Simulation summary

Calculations on the F$_{O}$–Mg$_{Al}$ pair in corundum (Al$_2$O$_3$) (charge -1, spin 1/2, about C1 symmetry, nucleus: Al with 5 O at 1.83 to 2.00 Å, 2.69 Å from the atom with the most spin) with r²SCAN on HSE06 geometries (remark: this charge is never the stable one) yield a ²⁷Al quadrupolar coupling constant of -3.69 MHz and a Voronoi spin population of the atom of 0.094 electrons.
With HSE06, we obtain for Zr on Al's site next to Zr on Al's site in wurtzite AlN [P63mc] (charge +1, spin 1/2, about Cs symmetry, nucleus: Al with 4 N at 1.85 to 1.90 Å, 3.25 Å from the atom with the most spin) a ²⁷Al quadrupolar coupling constant of -3.62 MHz, an EFG asymmetry (V$_{xx}$ − V$_{yy}$)/V$_{zz}$ of 0.32, a Voronoi spin population of the atom of 0.006 electrons, a s-orbital spin population in the atom's PAW sphere of 0.001 electrons, a net p-electron spin within the atom's projector augmented-wave sphere of 0.002 electrons and a d contribution to the site's PAW-sphere spin magnetisation of 0.001 electrons.